Within HSE06 (relaxed in HSE06), the Cl dopant at the O site of amorphous Ga-Zn-O with cation ratio Ga:Zn = 5:1 (at an O site with original Ga–O bond lengths of 1.79, 1.88 and 1.91 Å) (remark: a learned potential made the glass; not checked against measurements; one site in one model) is found to have a reaction energy of filling the O vacancy (negative if favourable) (from ½Cl2, charge 0 when empty and +1 when filled, Fermi level at the conduction band minimum) of 0.36 eV.